PET-MAD, by classical dynamics run on La2MgSi2 in P4/mbm, temperature: 1200 finished: mean CLTE, 300 K to 1200 K (MD, universal potential) = 11.5 ppm/K